First-principles data

the dissociation of adsorbed CH₃CH(CH₃)NC(CH₃)NC(CH₃)CH₃ into adsorbed CH₃CH(CH₃)NC(CH₃)NC(CH₂)CH₃ and H on the Co/Si-terminated CoSi(100) surface was studied in harmonic transition-state theory on r²SCAN+rVV10//rev-vdW-DF2 (remark: the same calculation in rev-vdW-DF2 missed its lab check on barriers; the slab's lower magnetic state isn't used), where its log10 of the forward rate constant in s⁻¹ (200 °C) equals 11.2, its log10 of the forward rate constant in s⁻¹ (300 °C) equals 11.6, its log10 of the forward rate constant in s⁻¹ (400 °C) equals 11.9, its log10 of the backward rate constant in s⁻¹ (300 °C, per site at unit coverages) equals 7.3 and its log10 of the reaction probability per collision from the gas (300 °C) equals 0.0.
Within harmonic transition-state theory on RPBE//rev-vdW-DF2, the reaction BN* → B* + N* on Rh(111) is found to have a log10 of the forward rate constant in s⁻¹ (200 °C) of 0.7, a log10 of the forward rate constant in s⁻¹ (300 °C) of 2.8, a log10 of the forward rate constant in s⁻¹ (400 °C) of 4.3 and a log10 of the backward rate constant in s⁻¹ (300 °C, per site at unit coverages) of 1.5.
Within harmonic transition-state theory on RPBE//rev-vdW-DF2, the reaction cyclo[C(CHC)CH(O)CHCHCHCH]* + O* → cyclo[C(CHC)CH(O)CHCCHCH]* + OH* on Ru(10-11) is found to have a log10 of the forward rate constant in s⁻¹ (200 °C, per site at unit coverages) of -2.1, a log10 of the forward rate constant in s⁻¹ (300 °C, per site at unit coverages) of 0.6, a log10 of the forward rate constant in s⁻¹ (400 °C, per site at unit coverages) of 2.4 and a log10 of the backward rate constant in s⁻¹ (300 °C, per site at unit coverages) of 4.8.
Within harmonic transition-state theory on r²SCAN+rVV10//rev-vdW-DF2, the reaction cod* → cyclo[CCH2CH2CHCHCH2CH2CH]* + H* on Ir(211) (cod: 1,5-cyclooctadiene) (remark: the same calculation in rev-vdW-DF2 missed its lab check on barriers) is found to have a log10 of the forward rate constant in s⁻¹ (200 °C) of 10.0, a log10 of the forward rate constant in s⁻¹ (300 °C) of 10.5, a log10 of the forward rate constant in s⁻¹ (400 °C) of 10.8, a log10 of the backward rate constant in s⁻¹ (300 °C, per site at unit coverages) of 4.0 and a log10 of the reaction probability per collision from the gas (300 °C) of 0.0.
Within harmonic transition-state theory on optB88-vdW//rev-vdW-DF2, the reaction CCC(C)O* → CCO* + C2* on Mo(110) (remark: the same calculation in rev-vdW-DF2 missed its lab check on barriers) is found to have a log10 of the forward rate constant in s⁻¹ (200 °C) of 9.6, a log10 of the forward rate constant in s⁻¹ (300 °C) of 10.4, a log10 of the forward rate constant in s⁻¹ (400 °C) of 11.0 and a log10 of the backward rate constant in s⁻¹ (300 °C, per site at unit coverages) of 2.0.
the fragmentation of surface-bound Co(CH₃CH(CH₃)NC(CH₂)NCH(CH₃)CH₃) into adsorbed atomic cobalt and adsorbed CH₃CH(CH₃)NC(CH₂)NCH(CH₃)CH₃ on the silicon-terminated CoSi₂(111) facet was studied in harmonic transition-state theory on optB88-vdW//rev-vdW-DF2 (remark: the same calculation in rev-vdW-DF2 missed its lab check on barriers; the saddle has no imaginary mode on a rigid slab; DFT didn't follow the whole path; the saddle is mainly another motion than the bond's breaking), where its log10 of the forward rate constant in s⁻¹ (200 °C) equals 1.3, its log10 of the forward rate constant in s⁻¹ (300 °C) equals 3.4, its log10 of the forward rate constant in s⁻¹ (400 °C) equals 4.8 and its log10 of the backward rate constant in s⁻¹ (300 °C, per site at unit coverages) equals 1.5.
Within harmonic transition-state theory on rev-vdW-DF2, the reaction Ni(cyclo[CCHCHCHCH])(NO)* → Ni(NO)* + cyclo[CCHCHCHCH]* on Si-terminated NiSi2(111) (remark: this method missed its lab check on barriers) is found to have a log10 of the forward rate constant in s⁻¹ (200 °C) of 0.3, a log10 of the forward rate constant in s⁻¹ (300 °C) of 3.1, a log10 of the forward rate constant in s⁻¹ (400 °C) of 5.0 and a log10 of the backward rate constant in s⁻¹ (300 °C, per site at unit coverages) of 4.9.
the elementary step SiHBr₂* + * → SiHBr* + Br* on tetragonal MoSi₂(112) with Si termination was studied in harmonic transition-state theory on r²SCAN+rVV10//rev-vdW-DF2 (remark: the same calculation in rev-vdW-DF2 missed its lab check on barriers; the saddle is mainly another motion than the bond's breaking), where its log10 of the forward rate constant in s⁻¹ (200 °C) equals 10.1, its log10 of the forward rate constant in s⁻¹ (300 °C) equals 10.5, its log10 of the forward rate constant in s⁻¹ (400 °C) equals 10.7 and its log10 of the backward rate constant in s⁻¹ (300 °C, per site at unit coverages) equals 5.9.